Simulation summary

When the ilmenite zinc tin trioxide (10-11) surface (13.1 Å thin film) is calculated with PBEsol, the ionization potential is 6.8 eV.